DFT results

Within DFT (PBEsol), FeCoPtNi in Pmmm (+0.5% uniaxial strain along [010]) is found to have a largest Fe–ligand distance in the first coordination shell of 2.583 Å and an average strain perpendicular to the loading direction of -0.185 %.

Within r2SCAN meta-GGA, monoclinic HFeOSe in Pm ((010) biaxial strain, ε = -2%) is found to have a largest Fe–ligand distance in the first coordination shell of 2.042 Å and a lattice strain perpendicular to the (010) planes of 1.106 %.